LDA run on MgPb2S4Sn in C2/m, #12 (remark: doubtful: the gap is so narrow that the bands may be inverted) finished: hole mass (harmonic mean over directions) = 0.220 m_e
r2SCAN+D3(BJ) run on Bi4S3Sb2 in P-3m1, #164 finished: hole mass (harmonic mean over directions) = 0.212 m_e
r2SCAN+D3(BJ) run on Br2ClIPt in C2/m, #12 finished: hole mass (harmonic mean over directions) = 1.339 m_e, shear modulus (Hill average) = 13.10 GPa, Young's modulus (Hill average) = 33.56 GPa, highest zone-centre vibration of the computed cell = 283.5 cm⁻¹, energy of mixing from PtCl3I and PtBr3I in the C2/m structure = 11.59 meV/atom, Poisson's ratio (Hill average) = 0.281
r2SCAN+D3(BJ) run on BaO6Pd2Ra in P3m1, #156 (remark: doubtful) finished: hole mass (harmonic mean over directions) = 2.019 m_e
r²SCAN run on AgBaS2SeY in Cmcm, #63 finished: hole mass (harmonic mean over directions) = 0.592 m_e
GLLB-SC run on MgZn2S2Te in Imm2 finished: hole mass (harmonic mean over directions) = 0.618 m_e
rVV10 run on GeNi2O6 in C2/m, #12 finished: hole mass (harmonic mean over directions) = 2.466 m_e, shear modulus (Hill average) = 45.37 GPa, Young's modulus (Hill average) = 114.2 GPa, Poisson's ratio (Hill average) = 0.259
PBEsol run on Al2N3Sc in Imm2, #44 finished: hole mass (harmonic mean over directions) = 2.161 m_e, shear modulus (Hill average) = 72.70 GPa, Young's modulus (Hill average) = 192.1 GPa, Poisson's ratio (Hill average) = 0.321, longitudinal speed of sound in a polycrystal = 9.081 km/s
r²SCAN run on ordered Rb0.75Na0.25I in Cmmm, #65 finished: hole mass (harmonic mean over directions) = 1.124 m_e
LDA run on Sr2SH2 in P-3m1 finished: hole mass (harmonic mean over directions) = 0.532 m_e
r²SCAN run on ScInGaN3 in P3m1 finished: hole mass (harmonic mean over directions) = 0.655 m_e
PBEsol run on Al2BiP in I-42d, #122 finished: hole mass (harmonic mean over directions) = 0.200 m_e, shear modulus (Hill average) = 32.73 GPa, Young's modulus (Hill average) = 83.53 GPa, elastic constant C11 = 91.72 GPa, elastic constant C12 = 46.33 GPa
r²SCAN run on N5PSc2Si2Sr2 in P1, #1 (remark: doubtful) finished: hole mass (harmonic mean over directions) = 1.491 m_e
r²SCAN run on CaCdS4Zn2 in Amm2, #38 finished: hole mass (harmonic mean over directions) = 0.523 m_e
LDA run on ordered PbS0.6Se0.4 in Immm, #71 (remark: doubtful: the gap is so narrow that the bands may be inverted) finished: hole mass (harmonic mean over directions) = 0.091 m_e
PBEsol run on Se3Sn2TeZn2 in Cm, #8 (remark: doubtful: the gap is so narrow that the bands may be inverted) finished: hole mass (harmonic mean over directions) = 0.594 m_e